[r2SCAN+SOC] TaIr4Al5 in No. 123, (110) surface, thickness t = 8.3 Å (remark: doubtful: it includes the strain energy of another functional's geometry): surface energy σ = 2.18 J/m²
[r2SCAN] FePd3 in No. 139, (100) surface, thickness t = 7.7 Å: average nearest-neighbor distance = 2.616 Å, distance between the top and bottom atomic planes of the slab = 5.908 Å, shortest interatomic contact = 2.575 Å
[r2SCAN] Ta4CrFe3 in No. 123, point defect V_Ta^0 (next to 8 Fe), 32 atoms/cell: density of states within about 0.4 eV of the Fermi energy = 0.771 states/eV per atom, degree of spin polarisation around E_F = 2.76 %, total magnetic moment per cell = 16.51 μB, maximum atom-resolved spin moment = 2.263 μB
[PBEsol] PdFePt5 in Cm: ΔE_f = -0.09 eV atom⁻¹